At the r2SCAN meta-GGA level, Sc4C2BiSb (space group P-6m2) shows a mean Bader charge (Sc) of 1.64 e, a mean Bader charge (C) of -2.27 e, a mean Bader charge (Bi) of -0.94 e and a mean Bader charge (Sb) of -1.07 e.
At the r2SCAN meta-GGA level, RbLiCrO4 (space group P31c) shows a mean Bader charge (Rb) of 0.90 e, a mean Bader charge (Li) of 0.90 e, a mean Bader charge (Cr) of 2.19 e and a mean Bader charge (O) of -1.00 e.
According to r2SCAN meta-GGA, Ca6PtAu (space group Amm2) has a mean Bader charge (Ca) of 1.01 e, a mean Bader charge (Pt) of -3.09 e and a mean Bader charge (Au) of -2.96 e.
At the r²SCAN+rVV10 level, Ba3AsN (space group C2/m) shows a mean Bader charge (Ba) of 1.23 e, a mean Bader charge (As) of -1.93 e and a mean Bader charge (N) of -1.77 e.
At the r2SCAN meta-GGA level, InNbO4 (space group Cmcm) shows a mean Bader charge (In) of 2.05 e, a mean Bader charge (Nb) of 2.72 e and a mean Bader charge (O) of -1.19 e.
According to r2SCAN meta-GGA, MgFeP (space group P4/nmm) has a mean Bader charge (Mg) of 1.64 e, a mean Bader charge (Fe) of 0.27 e and a mean Bader charge (P) of -1.91 e.
At the r²SCAN+U level, K2CaPu3O12 (space group P-1) shows a mean Bader charge (K) of 0.90 e, a mean Bader charge (Ca) of 1.65 e, a mean Bader charge (Pu) of 2.76 e and a mean Bader charge (O) of -0.98 e.
At the r2SCAN meta-GGA level, CsHg(CO3)2 (space group C2/c) shows a mean Bader charge (Cs) of 0.93 e, a mean Bader charge (Hg) of 1.16 e, a mean Bader charge (C) of 2.37 e and a mean Bader charge (O) of -1.14 e.
According to r2SCAN meta-GGA, Mg2AsPO7 (space group Cm) has a mean Bader charge (Mg) of 1.78 e, a mean Bader charge (As) of 2.94 e, a mean Bader charge (P) of 3.90 e and a mean Bader charge (O) of -1.49 e.
At the r²SCAN+rVV10 level, LiHgSnI3 (space group P21/m) shows a mean Bader charge (Li) of 0.90 e, a mean Bader charge (Hg) of -0.07 e, a mean Bader charge (Sn) of 0.96 e and a mean Bader charge (I) of -0.60 e.
According to r2SCAN meta-GGA, Hf6CoP2 (space group P-62m) has a mean Bader charge (Hf) of 1.01 e, a mean Bader charge (Co) of -2.07 e and a mean Bader charge (P) of -1.98 e.
At the r²SCAN+rVV10 level, K6I5Br (space group C2/m) shows a mean Bader charge (K) of 0.83 e, a mean Bader charge (I) of -0.82 e and a mean Bader charge (Br) of -0.85 e.
According to r2SCAN meta-GGA, NdNi2Sb2 (space group P4/nmm) has a mean Bader charge (Nd) of 1.57 e, a mean Bader charge (Ni) of -0.43 e and a mean Bader charge (Sb) of -0.35 e.
According to r2SCAN meta-GGA, NiS (space group P63/m) has a mean Bader charge (Ni) of 0.55 e and a mean Bader charge (S) of -0.55 e.
At the r²SCAN+rVV10 level, La6Bi3TeSe2 (space group C2/m) shows a mean Bader charge (La) of 1.54 e, a mean Bader charge (Bi) of -1.61 e, a mean Bader charge (Te) of -1.41 e and a mean Bader charge (Se) of -1.50 e.
According to r²SCAN+rVV10, C10H8CuN2O6V2 (space group P-1) has a mean Bader charge (N) of -1.32 e, a mean Bader charge (H) of 0.12 e, a mean Bader charge (Cu) of 1.24 e, a mean Bader charge (V) of 2.25 e, a mean Bader charge (C) of 0.20 e and a mean Bader charge (O) of -1.01 e.